Calculated properties

PET-MAD-S 1.6 (machine-learned potential) gives tetragonal CsRbCa2Bi2 [P4mm] a bulk elastic modulus of 16 GPa.
optB86b-vdW gives tetragonal KIn3As2Te2 [P-4m2] (remark: doubtful: the gap is so narrow that the bands may be crossed or inverted) a calculated bandgap of 0.0 eV.
PBEsol predicts that tetragonal LaRh2B2O [I4/mmm] has a bulk elastic modulus of 207 GPa.
r2SCAN gives CuZr2 [C2/m] (at 2.5 GPa) a longest Zr–neighbour distance in the first coordination sphere of 3.292 angstrom and a volumetric strain of -2.200 %.
PBEsol+DMFT predicts that cubic CrAl [Pm-3m] (remark: not the ground state) has a calculated bandgap of 0.0 eV.
PBEsol predicts that hexagonal Ga2Sb [P6_3/mmc] (under uniaxial strain of +2.4% in the [0001] direction) (remark: without LO-TO splitting) has a maximum zone-center phonon frequency (no LO-TO splitting) of 148 cm⁻¹.
PBEsol gives cubic BaPdF6 [Fm-3m] a bulk elastic modulus of 44 GPa.
PBEsol predicts that cubic Y3InO [Pm-3m] has a volume of 21 Å3/atom.
PBEsol predicts that orthorhombic Al4AsSb3 [Pmm2] (remark: doubtful) has a low-frequency dielectric constant of 13.
SevenNet-l3i5 (machine-learned potential) predicts that rhombohedral Zr2VTa [R-3m] (remark: not the ground state) has an arithmetic mean of the Voigt and Reuss shear moduli of 20.10 GPa, a Hill-averaged Young's modulus of 57.36 GPa, a maximum zone-centre phonon frequency ω_max of the modelled cell of 169.8 cm⁻¹, a Hill-averaged Poisson ratio of 0.427, a polycrystalline longitudinal elastic wave velocity vl of 4.227 km s⁻¹ and a transverse wave speed cT in a polycrystalline solid of 1.510 km s⁻¹.
ωB97X gives cubic WSnO4 a calculated bandgap of 9.5 eV. In the lab, WSnO4 (P213) shows a band gap of 2.7 eV (β, approximate).
r2SCAN gives scheelite-type LuVO4 [I41/a] a low-frequency dielectric constant of 16.
r2SCAN gives trigonal GeSi5 [P3m1] (under 0.5 GPa pressure) a volume of 20 Å3/atom.
PBEsol gives rhombohedral Ga5N4P [R3m] a formation energy from the elements of -0.4 eV/atom.
r2SCAN predicts that hexagonal Zr4AuAlN2 [P-6m2] has a density of states N(E) averaged over approximately EF ± 0.2 eV of 0.419 states/eV per atom.
PBEsol predicts that trigonal Y3PdAg2 [P-3m1] has a volume of 22 Å3/atom.